DFT results

HSE06 gives a nanosheet of GeIBr (remark: doubtful: it includes the strain energy of another functional's geometry) a mixing energy relative to isostructural GeI$_{2}$ and GeBr$_{2}$ sheets of 4.806 meV atom⁻¹.